crystal	space group	observed	method	remark	result
ZnPd2Mg6	P-3m1	-	r2SCAN	-	reflection dip wavelength λ_dip 720 nm; reflectivity at the bottom of the spectral dip 70 %
MnMoTa2	Pmma	-	r2SCAN	-	avg. Im ε_inter for λ from 800 to 2500 nm 31
CoBiS	P213	-	r2SCAN shifted to the HSE06 gap	-	direct contribution to the absorption coefficient at 589 nm 57 per μm; ideal solar cell efficiency η (thickness L = 0.5 μm, direct absorption) 27.0 %
Ga4Fe2Hf3	C2/m	-	r2SCAN	-	ΔE_f -0.39 eV/atom
monoclinic GeO2	P21/c	GeO2 (α-quartz type, P3121): refractive index = 1.695 (in the basal plane)	r2SCAN shifted to the HSE06 gap	-	n (E ∥ b, λ = 589 nm) 1.94; refractive index (589 nm, 23° from c) 1.95; refractive index at 589 nm in a direction 11° from the a axis 1.99
Eu2GeRuO8	P1	-	r2SCAN	-	volume 12.6 Å³/atom
Tl3PmTb2S6	C2/m	-	HSE06	4f levels left out	calculated E_g^dir 2.60 eV; calculated band gap including spin-orbit coupling 2.17 eV; calculated smallest direct gap including spin–orbit coupling (SOC) 2.42 eV
RuCa2BaO5	Immm	-	r2SCAN	metallic, and in good metals electrons carry most of the heat	Pugh's ductility index (B/G) 1.89; longitudinal wave speed c_L 6.52 km s⁻¹; transverse elastic wave velocity v_t 3.63 km s⁻¹; average speed of sound 4.05 km s⁻¹; T_D 501 K; κ_L,min 1.3 W/(m·K)
Sn3Y2Sb	I41/amd	-	r2SCAN	-	B_0 62 GPa
BiY8As3Te4	R-3m	-	r2SCAN+rVV10	-	number of electrons in occupied 4d states per Y atom 2.1; number of electrons in occupied 6s states per Bi atom 1.5; band center ε_6s − E_F of occupied Bi states -11.59 eV; number of electrons in occupied 6p states per Bi atom 3.8; band center ε_6p − E_F of occupied Bi states -2.94 eV; number of electrons in occupied 4s states per As atom 1.5
monoclinic RbH2PO4	P21/m	-	r2SCAN	-	shortest H–O distance 1.00 Å; shortest P–O distance 1.50 Å; shortest Rb–O distance 2.96 Å
MnCaLiF6	C2/c	-	r2SCAN+U	-	depth of the other spin channel's band edge below the valence band maximum 2.43 eV; conduction band edge splitting ΔE_c between spin channels 2.17 eV
In3RuY3Ge2	P-62m	-	r2SCAN	-	number of electrons in occupied 5p states per In atom 2.1; band center ε_5p − E_F of occupied In states -3.19 eV; number of electrons in occupied 4s states per Ge atom 1.3; band center ε_4s − E_F of occupied Ge states -8.85 eV; number of electrons in occupied 4p states per Ge atom 3.1; band center ε_4p − E_F of occupied Ge states -2.74 eV
NaVO5As	P21/c	-	r2SCAN+U	-	calculated E_g^dir 1.61 eV
Cu5NiMg2	P4/mmm	-	r2SCAN	-	reflection dip wavelength λ_dip 400 nm; reflectivity at the bottom of the spectral dip 44 %
SnIn6La	Cmmm	-	r2SCAN	-	ΔE_f -0.23 eV/atom
Ba8As5F	I-4	-	r2SCAN+rVV10 shifted to the HSE06 gap	-	refractive index in the long-wavelength limit 2.84; high-frequency relative permittivity 8.09; refractive index at 589 nm 3.61; optical birefringence (λ → ∞) 0.137; Δn at 589 nm 0.019; photon energy at which the direct absorption coefficient reaches 1 μm⁻¹ 1.58 eV
silver tetracyanoaurate	P2/c	-	r2SCAN	-	C44 4.5 GPa; C55 22.3 GPa; C66 4.9 GPa; C15 -30.1 GPa; C25 -7.4 GPa; C35 -17.5 GPa
ordered Sr0.5Ca0.5Sn3	P4/mmm	-	r2SCAN	-	C11 77.0 GPa; C12 32.1 GPa; C13 32.5 GPa; C33 77.1 GPa; C44 28.9 GPa; C66 29.2 GPa
Ti2NpBa3O9	P-3m1	-	r2SCAN	-	electron effective mass m* 1.30 m0
C12H14ClN3	P-1	-	r2SCAN+rVV10	-	average net Bader charge per C atom 0.18 e; average net Bader charge per H atom 0.05 e; average net Bader charge per N atom -0.86 e; average net Bader charge per Cl atom -0.28 e
Ba3Pt2As4	C2/m	-	r2SCAN+rVV10	-	shortest Pt–As distance 2.44 Å; shortest Ba–As distance 3.30 Å; shortest Ba–Pt distance 3.34 Å
La3CoAl2O9	P-3m1	-	r2SCAN+U	-	shortest Al–O distance 1.88 Å; shortest Co–O distance 1.90 Å; shortest La–O distance 2.65 Å
C6H6NO5P	Fdd2	-	r2SCAN+rVV10	-	E_above_hull 198 meV atom⁻¹; atomization energy per atom 5.09 eV/atom; crystal density 1.87 g/cm^3